When an ordered monolayer of the thiol C6HF5S (R-SH → RS* + ½ H2, R = pentafluorophenyl) on bare Mo(110) (4.09 molecules per nm², 2 per cell) is calculated with rev-vdW-DF2 (remark: not checked against measurements), the reaction energy per molecule (from the uncoated surface and the gas, negative if favourable) is -2.68 eV, the reaction energy per area (from the uncoated surface and the gas, negative if favourable) is -11.0 eV/nm² and the work function of the uncoated surface is 4.85 eV. When an ordered monolayer of the carboxylic acid C13H10O2 (R-COOH → RCOO* + ½ H2, R = biphenyl-4-yl) on unmodified copper (100) (packing density 4.51 molecules/nm², 2 per supercell) is calculated with r2SCAN+rVV10 on rev-vdW-DF2 geometries (remark: not checked against measurements), the reaction energy per molecule (from the uncoated surface and the gas, negative if favourable) is -1.92 eV and the work function of the uncoated surface is 4.65 eV.